MgSn3Zn2O6 in Cm, neutral Sn vacancy (site 3 of 3), 24-atom cell, from the pure elements; r2SCAN+D3(BJ); defect formation enthalpy ΔH_f: 4.56 eV
ZnBF5 in C2/c, Ga substituting for Zn, 1 in 4; r2SCAN; calculated max. energy gap near E_F: 3.606 eV; calculated HOMO-LUMO gap: 0.841 eV
trigonal InAlN2 in P3m1, no. 156, point defect Vac_N^{0} (next to 3 Al and 1 In), 36-atom cell; r2SCAN; mean outward relaxation of the nearest neighbours around the defect: 0.095 Å; maximum atomic displacement in the host lattice: 0.337 Å
monoclinic CdI3 in C2, no. 5, point defect Br_I (site 2 of 4), 1 in 36; r2SCAN; unit-cell edge length a: 13.14 Å; b-axis length: 6.921 Å; length of lattice vector c: 9.369 Å; average distance from the dopant site to its 2 nearest neighbors: 2.767 Å; atomic volume change ΔΩ/Ω_0: -0.885 %
wolframite-type scandium tantalate, point defect Al_Sc, 1 in 4; LDA (remark: doubtful: it includes the strain energy of another functional's geometry); substitution energy E_sub: 1.98 eV
rhombohedral Ti7C2N5 in R-3m, no. 166; PBEsol+U; electronic DOS in a window of about ±0.4 eV centered on the Fermi energy: 0.349 states/eV per atom
tetragonal TlInF3 in I4/mmm, no. 139; vdW-DF2; calculated minimum vertical band gap: 3.111 eV
rhombohedral Rb4KH5 in R-3m, no. 166; SevenNet-0 (machine-learned potential) (remark: without LO-TO splitting); highest Γ-point phonon frequency: 580 cm^-1
cubic cobalt phosphoselenide (CoPSe) in P213, no. 198, (001) facet, 8.3 Å film; HSEsol; calculated minimum vertical band gap: 1.025 eV
V3Cr in P4/mmm, (110) surface, 6.2 Å film; HSE06 (remark: doubtful: it includes the strain energy of another functional's geometry); specific surface energy: 3.01 J m⁻²
monoclinic PbCdOCl2 in P21/c, no. 14; MACE-MPA-0 (machine-learned potential); enthalpy of formation: -1.29 eV/atom
orthorhombic SrCuBiS3 in Cmcm, no. 63, point defect Vac_Bi^{0}, 36-atom cell; PBEsol (remark: doubtful: the moment doesn't fit the electron count, so bands are partly filled on this k-mesh); net μ_spin per cell: 0.773 μB; max. atomic spin moment m_s: 0.058 μB